First-principles data

At the revTPSS level, Nb$_2$MoN$_3$ (Cm) (remark: doubtful: it includes the strain energy of another functional's geometry) shows a formation energy of -1.0 eV/atom. According to PET-OMat-S (machine-learned potential), Cr$_2$La$_2$O$_3$S$_2$ (I4/mmm) (remark: not the ground state) has a volume per atom of 17 A^3/atom. At the DFT-r2SCAN level, PtCoRuW (Pmmm) (on the lattice of WRuCoNi) (remark: without LO-TO splitting) shows a highest optical phonon frequency at Γ of 275 cm-1. At the DFT-PBEsol level, In2GaP2Sb (Cm) (remark: without LO-TO splitting) shows a highest optical phonon frequency at Γ of 343 cm-1. According to DFT-PBEsol, CdPbSTe (R3m) (remark: doubtful) has a static dielectric constant ε$_0$ of 15. According to vdW-DF-C09, MgTi2O4 (Fd-3m) (+2% uniaxial strain along [001]) (remark: without LO-TO splitting) has a highest optical phonon frequency at Γ of 644 cm-1. According to BLYP, WRb$_2$OCl$_5$ (I4mm) has a mean density of states in a window of roughly ±0.2 eV centred on E$_F$ of 0.448 states/eV per atom. At the DFT-PBEsol level, Al$_4$NP$_2$As (Pm) shows a volume per atom of 18 A^3/atom. At the optB86b-vdW level, Al$_3$WTi$_2$ (R-3m) shows a mean density of states in a window of roughly ±0.2 eV centred on E$_F$ of 0.757 states/eV per atom. According to DFT-PBEsol, B$_5$N$_2$As$_2$Sb (R3m) (remark: doubtful: the cell is unstable against strain in DFT) has a C11 of 2.25 GPa, a C12 of 321.4 GPa, a C13 of 74.89 GPa, a C33 of 424.5 GPa and a C44 of 51.22 GPa. At the PET-OMat-S (machine-learned potential) level, Al$_2$CuPt (I4/mmm) (remark: doubtful: it relaxed to a cell whose proportions differ from the given one's by over 8%; without LO-TO splitting) shows a highest optical phonon frequency at Γ of 298 cm-1. At the DFT-r2SCAN level, CaMnSi2O6 (R-3) shows a maximum local spin moment of 4.446 Bohr magnetons.